We ran GGA-PBE on the (110) face of ScNaCs2F6 [Fm-3m] (film 6.1 angstroms in thickness) and found that its E_vac − E_CBM is 0.98 eV.
When Ga3InTeSe3 [P3m1] (biaxially strained by -2.4% in the ordered crystal's own (0001) plane) is calculated with HSE06@PBE, the computed largest energy gap near the Fermi level is 1.448 eV and the computed HOMO-LUMO energy gap ΔE_HL is 1.448 eV.
We ran DFT-LDA on a two-dimensional crystal of β-GaS [P6_3/mmc] (3-layer) and found that its E_vac − E_CBM is 4.28 eV.
When a slab model of the (11-20) surface of ordered Ga0.5Al0.5N (thickness of about 8 Å, with substitution of the outermost Ga by Sc) is calculated with GGA-PBE, the E_vac − E_VBM is 4.32 eV.